Computed values

Q: What does transition-state theory on r2SCAN+rVV10 give for the reaction C6H15Si* + H2 → C6H16Si + H* at a full inhibitor layer of butyl(dimethylamino)dimethylsilane (bound by SiMe2(nBu)(NMe2) + H* → SiC6H15* + C2H7N; 0.7 per nm²) on methylated amorphous SiO2 with 2.8 Si-CH3/nm² and 1.4 OH/nm² (model of SiOCH) (1.45 nm² cell, gas at 10 Pa) (remark: this method missed its lab check on layers' densities and losses; one patch of a glass that a learned potential made; the slab may have a lower form)?
A: The lg(r_net / s⁻¹) per site, competing pathways excluded, T = 150 °C is -28.4, the lg(r_net / s⁻¹) per site, competing pathways excluded, T = 250 °C is -22.5, the lg(r_net / s⁻¹) per site, competing pathways excluded, T = 350 °C is -18.5 and the lg(r_net / s⁻¹) per site, competing pathways excluded, T = 450 °C is -15.6.

Task: estimate the transition-state theory on rev-vdW-DF2//r2SCAN+rVV10 result for the reaction [C6H5S]* + Mo(CO)6 → [C6H5S]Mo(CO)5* + CO at a full inhibitor layer of benzenethiol (bound by PhSH + OH* → C6H5S* + H2O; 2.7 per nm²) on amorphous Al2O3 with 7.2 OH per nm² (1.11 nm² cell, gas at 10 Pa) (remark: not checked against measurements; from a constrained structure, not a true saddle; one patch of a glass that a learned potential made; the slab has a lower form; with estimated vibrations).
Answer: lg(r_net / s⁻¹) per site, competing pathways excluded, T = 150 °C -8.6, lg(r_net / s⁻¹) per site, competing pathways excluded, T = 250 °C -7.1 and lg(r_net / s⁻¹) per site, competing pathways excluded, T = 350 °C -5.9